Q: What does DFT (PBEsol) give for SnTi3C2Ge2 (space group Pmm2)?
A: The density of states within about 0.2 eV of the Fermi level is 0.746 states/eV per atom.

Task: estimate the SCAN result for Ta2MoSi6 (space group C222).
Answer: density of states within about 0.2 eV of the Fermi level 0.290 states/eV per atom

Task: estimate the HSEsol result for InPd2Au3 (space group P-6m2, #187) (fixed Au3Ag2In cell).
Answer: density of states within about 0.2 eV of the Fermi level 0.284 states/eV per atom

Task: estimate the r²SCAN+rVV10 result for NbRh2Al3 (space group P4/mmm) (+2% biaxial strain in the (001) plane, other dimensions held).
Answer: density of states within about 0.2 eV of the Fermi level 0.389 states/eV per atom, energy relative to the unstrained cell 15.04 meV/atom and mean in-plane stress, positive in tension 8.105 GPa

Q: What does optB88-vdW give for Pt2Al3 (space group R-3m) (remark: doubtful)?
A: The density of states within about 0.2 eV of the Fermi level is 0.325 states/eV per atom.

Q: What does hybrid DFT (HSE06) give for SnGe (space group R-3m, #166)?
A: The density of states within about 0.2 eV of the Fermi level is 0.105 states/eV per atom.

Task: estimate the hybrid DFT (HSE06) result for Mg2Pt6C (space group Fm-3m).
Answer: density of states within about 0.2 eV of the Fermi level 0.055 states/eV per atom

Q: What does hybrid DFT (HSE06) give for InRh2Y3 (space group P4/mmm, #123)?
A: The density of states within about 0.2 eV of the Fermi level is 0.343 states/eV per atom.

Task: estimate the DFT (LDA) result for FeHf4 (space group I4/m, #87) (external pressure of 6 GPa).
Answer: density of states within about 0.2 eV of the Fermi level 1.144 states/eV per atom and largest spin moment on one atom 0.008 μB

Task: estimate the MS-B86bl result for Ag4Cu4Ge (space group I4/mmm, #139) (remark: doubtful).
Answer: density of states within about 0.2 eV of the Fermi level 0.257 states/eV per atom

Q: What does GW (G0W0 from PBE) give for ScC2 (space group P6/mmm, #191)?
A: The density of states within about 0.2 eV of the Fermi level is 0.295 states/eV per atom and the mean Fermi velocity is 7.293 10⁵ m/s.

Task: estimate the AM05 result for AlB2-type zirconium diboride (space group P6/mmm, #191) (-2.4% uniaxial strain parallel to [1-100]).
Answer: density of states within about 0.2 eV of the Fermi level 0.095 states/eV per atom

Q: What does DFT (LDA) give for ZnMo2Ti3 (space group Cmmm, #65)?
A: The density of states within about 0.2 eV of the Fermi level is 0.917 states/eV per atom.

Q: What does r²SCAN+rVV10 give for AgIr2Sc3 (space group Cmmm, #65) (fixed Sc3Ir2Cu cell)?
A: The density of states within about 0.2 eV of the Fermi level is 0.468 states/eV per atom.

Q: What does DFT (r2SCAN) give for CaCu5-type Pt5Sr (+2.4% equibiaxial strain in (10-10), other strain components zero)?
A: The density of states within about 0.2 eV of the Fermi level is 0.621 states/eV per atom, the energy relative to the unstrained cell is 26.61 meV/atom and the mean in-plane stress, positive in tension is 8.907 GPa.

Q: What does HISS+SOC give for Ni2Mo (space group Cmcm, #63) (fixed MoRh2 cell)?
A: The density of states within about 0.2 eV of the Fermi level is 0.585 states/eV per atom.

Q: What does DFT (LDA) give for VTaMo2C4 (space group R-3m, #166)?
A: The density of states within about 0.2 eV of the Fermi level is 0.547 states/eV per atom.

Q: What does hybrid DFT (HSE06) give for Y2PtCu (space group Fm-3m)?
A: The density of states within about 0.2 eV of the Fermi level is 0.459 states/eV per atom and the mean Fermi velocity is 7.558 10⁵ m/s.

Task: estimate the vdW-DF3-opt1 result for AlCaF6 (space group Fm-3m, #225) (+1.5% uniaxial strain parallel to [111]).
Answer: density of states within about 0.2 eV of the Fermi level 1.356 states/eV per atom, energy relative to the unstrained cell 0.214 meV/atom and uniaxial stress, positive in tension 0.281 GPa

Q: What does hybrid DFT (HSE06) give for TaMo (space group Cmme)?
A: The density of states within about 0.2 eV of the Fermi level is 0.589 states/eV per atom and the mean Fermi velocity is 6.495 10⁵ m/s.

Task: estimate the DFT (PBEsol) result for Sr2ZnGa3Al4 (space group P-4m2).
Answer: density of states within about 0.2 eV of the Fermi level 0.198 states/eV per atom

Task: estimate the hybrid DFT (HSE06) result for AlGaYLa (space group F-43m, #216).
Answer: density of states within about 0.2 eV of the Fermi level 0.324 states/eV per atom and mean Fermi velocity 6.202 10⁵ m/s

Q: What does WC give for TiV2SiC4 (space group P3m1, #156) (+1.5% uniaxial strain parallel to [0001])?
A: The density of states within about 0.2 eV of the Fermi level is 0.550 states/eV per atom, the energy relative to the unstrained cell is 1.799 meV/atom and the uniaxial stress, positive in tension is 3.486 GPa.

Q: What does hybrid DFT (HSE06) give for L12 TiAl3 (space group Pm-3m) (-0.5% uniaxial strain along [110])?
A: The density of states within about 0.2 eV of the Fermi level is 0.491 states/eV per atom, the mean Fermi velocity is 5.852 10⁵ m/s, the energy relative to the unstrained cell is 0.215 meV/atom and the uniaxial stress, positive in tension is -0.941 GPa.

Q: What does hybrid DFT (HSE06) give for InCo2Y2 (space group Immm, #71) (fixed Y2Ir2In cell)?
A: The density of states within about 0.2 eV of the Fermi level is 0.352 states/eV per atom, the spin polarisation near the Fermi level is -9.25 % and the largest spin moment on one atom is 1.919 μB.

Q: What does hybrid DFT (HSE06) give for ZnBaGe (space group P6_3/mmc, #194) (+2.4% equibiaxial strain in (0001), other strain components zero)?
A: The density of states within about 0.2 eV of the Fermi level is 0.083 states/eV per atom, the energy relative to the unstrained cell is 11.12 meV/atom and the mean in-plane stress, positive in tension is 2.532 GPa.

Task: estimate the TM result for AlCo3W2 (space group Cmmm, #65) ((001) in-plane biaxial strain of -2.4%).
Answer: density of states within about 0.2 eV of the Fermi level 0.836 states/eV per atom

Q: What does DFT (r2SCAN) give for Cu5Rh (space group Cmmm, #65) (shear strain of +5.4% between the [100] and [001] directions)?
A: The density of states within about 0.2 eV of the Fermi level is 0.436 states/eV per atom, the energy relative to the unstrained cell is 9.538 meV/atom and the shear stress is 4.578 GPa.

Q: What does DFT (PBEsol) give for Ir2W (space group Cmcm, #63) (fixed WNi2 cell)?
A: The density of states within about 0.2 eV of the Fermi level is 0.550 states/eV per atom, the Drude plasma energy (mean over directions) is 5.732 eV and the resistivity times mean free path, ρλ (mean over directions) is 8.647 10⁻¹⁶ Ω m².

Task: estimate the hybrid DFT (HSE06) result for Co2YSiAs (space group I4mm, #107) (fixed YCo2SiP cell).
Answer: density of states within about 0.2 eV of the Fermi level 0.285 states/eV per atom, spin polarisation near the Fermi level 0.59 % and largest spin moment on one atom 0.950 μB

Q: What does DFT (r2SCAN) give for SnInCu2Ni2 (space group I4mm, #107)?
A: The density of states within about 0.2 eV of the Fermi level is 0.466 states/eV per atom.

Task: estimate the hybrid DFT (HSE06) result for Ga3AlN3As (space group Cm, #8) (fixed AlGa3N3P cell).
Answer: density of states within about 0.2 eV of the Fermi level 0.028 states/eV per atom